Simulation summary

The (001) surface of KAsF6 (C2/m) (12.6 Å film) was studied in HSE06 hybrid DFT, where its calculated band gap E$_{g}$ equals 8.33 eV. Within rVV10, a substitutional gallium impurity at the titanium site in CdI2-type TiTe$_{2}$ (1 in every 9 substituted) is found to have a substitution energy E$_{sub}$ of 2.05 eV.